Computed values

r2SCAN meta-GGA predicts that Sc2CuAl3 [No. 166] has an adhesion work on the Al(111) surface (r2SCAN meta-GGA) of 2.17 J/m² and a r2SCAN wetting ratio with Al(111) of 1.149.